First-principles data

When an F atom (bonded to Ti, and to Ir of the surface; one of 2 alike) of intact adsorbed TiF4 on adsorbate-free Ir (111) facet (at a coverage of 0.98/nm²) is calculated with PBEsol ΔSCF on r2SCAN+rVV10 geometries (remark: not checked against measurements), the BE(F 1s) + Φ(adsorbate-free surface) − BE(F 1s, F bonded to Ti in TiF4 gas) is -3.70 eV. When a nickel atom occupying a carbon lattice site in W2C [P-31m] (most favorable crystallographically distinct site) is calculated with PBEsol on r2SCAN geometries (remark: not checked against measurements), the solution energy of Ni relative to bulk Ni and diamond is 3.70 eV. When a freestanding (110)-oriented HfO2 thin film 8 cation layers thick, cut from the ferroelectric orthorhombic Pca2_1 phase (c-axis polarization, 5 H2O added to each side of the slab, in-plane cell area 36 Å²) is calculated with PBEsol on r2SCAN+rVV10 geometries (remark: not checked against measurements; some molecules are loosely bound and turn easily; sensitive to the arrangement of H), the vacuum-level difference ΔE_vac between the two sides (absolute value) is 0.21 eV. We ran scalar-relativistic MP2 on an isolated pair of neutral Tc and Te atoms (lowest electronic state found, relative to the separate atoms) (remark: not checked against measurements; less sure, as one determinant describes the pair poorly) and found that its interaction energy at a separation of 1.4 Å is 47.29 eV. When gaseous ScF (name: scandium monofluoride) is calculated with B2GP-PLYP-D3(BJ)//ωB97X-D3(BJ) (remark: not checked against measurements), the vertical electron affinity is 0.68 eV, the adiabatic EA is 0.77 eV and the vertical detachment energy of the anion is 0.90 eV. When an oxygen–silicon divacancy in α-quartz SiO2 [P3_221] (charge -1, spin 1/2, about C1 symmetry, nucleus: Si with 4 O at 1.60 to 1.65 Å, 3.74 Å from the atom with the most spin) is calculated with DD-PBE0 on HSE06 geometries, the Voronoi spin population of the atom is 0.005 electrons. We ran optB88-vdW//rev-vdW-DF2 on the reaction AlH2(CH3CH(CH3)O)* → AlH2* + CH3CH(CH3)O* on Al-terminated Al3Ti(110) (remark: the same calculation in rev-vdW-DF2 missed its lab check) and found that its intrinsic activation energy of the surface step, from the adsorbed reactant is 0.47 eV and its Ea,app (from the gas-phase reactant) is -1.91 eV. When gaseous Rh(acac)(C2H4)2⁻ (doublet, anion of: (acetylacetonato)bis(ethylene)rhodium) is calculated with ωB97X-D3(BJ), the largest C2H4-Rh-O angle is 113 degrees and the O-Rh-O bond angle is 85 degrees.